{"formula": "zinc-blende BP", "sg": "F-43m", "case": "Fe on B's site", "xc": "HSE06", "Fe–P nearest-neighbour bond length for charge +1 [Å]": 2.10, "Fe off-site displacement, q = +1 [Å]": 0.09, "Fe–P nearest-neighbour bond length for charge 0 [Å]": 2.11, "Fe off-site displacement, q = 0 [Å]": 0.09, "Fe–P nearest-neighbour bond length for charge -1 [Å]": 2.09, "Fe off-site displacement, q = -1 [Å]": 0.06}
{"formula": "zinc-blende AlP", "case": "Fe_i", "xc": "r²SCAN", "Fe–P nearest-neighbour bond length for charge +2 [Å]": 2.36, "Fe–P nearest-neighbour bond length for charge +1 [Å]": 2.33}